Task: estimate the DFT-r2SCAN result for the (10-11) surface of LaAlSi2 (space group P-3m1).
Answer: E_vac − E_F 3.64 eV

Task: estimate the DFT-PBE result for the (010) surface plane of La2YIr3Sn3 (space group #38).
Answer: E_vac − E_F 2.89 eV

Q: What does DFT-PBE give for the (010) surface of BaSc4Ru2Sb (space group Cmcm)?
A: The E_vac − E_F is 1.87 eV.

Task: estimate the DFT-PBE result for the (100) surface of rock-salt LaP (space group Fm-3m).
Answer: E_vac − E_F 3.68 eV

Task: estimate the DFT-PBE result for the (101) surface plane of LuIn (space group #123).
Answer: E_vac − E_F 3.89 eV

Task: estimate the DFT-PBE result for the (001) surface plane of SrIr2Si2 (space group #139).
Answer: E_vac − E_F 1.69 eV

Q: What does DFT-r2SCAN give for the (311) surface of Ba2PtHg (space group Fm-3m)?
A: The E_vac − E_F is 2.29 eV.

Task: estimate the r2SCAN+rVV10 result for the (100) surface plane of ZrPdGe (space group #62).
Answer: E_vac − E_F 2.92 eV